Calculated properties

Ti3Ir2Ge3 (P-62m), Ga substituting for Ge, 1 in 9
functional: r²SCAN
substitutional energy: 0.06 eV